DFT results

formula  space group  case  method  result
K2ClBr  No. 166  -1.5% uniaxial strain along [11-20]  GGA-PBE  lattice constant c 22.75 Å; density 2.334 g/cm³; mean distance to the nearest neighbour 3.223 Å; shortest distance from Br to its first shell of neighbours 3.302 Å; longest distance from Br to its first shell of neighbours 3.313 Å; mean transverse strain 0.460 %
LiCo6P4  P-6m2  +1.5% biaxial strain in the (10-10) plane  GGA-PBE  lattice constant c 3.380 Å; density 6.408 g/cm³; mean distance to the nearest neighbour 2.261 Å; shortest distance from P to its first shell of neighbours 2.168 Å; longest distance from P to its first shell of neighbours 2.338 Å; strain normal to the (10-10) plane -1.048 %